Calculated properties

DFT (r2SCAN) gives Ga₅As₄Sb in No. 8 a min. optical phonon freq. at Γ (imag. as negative) of 59.36 cm^-1.

r2SCAN+D3(BJ) gives Zr₂Cu₂GeSiSb₂ in No. 115 a calculated energy gap of 0.00 eV.